Simulation summary

Task: estimate the r2SCAN molecular dynamics result for the recoil ejection of SiF from the surface of F-terminated Si(100)-(2×1) (one F per dimer atom) (same velocity given to every atom of SiF at 50° from the outward normal, random unshadowed azimuth, Si-Si bonds to the surface: 3, Si 1.51 Å beneath the highest atom, 1.18 nm² cell, T = 0 K) (remark: not checked against measurements; may be off, as the trajectory didn't conserve energy well).
Answer: estimated final outward KE of escaped SiF₂ following a recoil of 7.925 eV 0.22 eV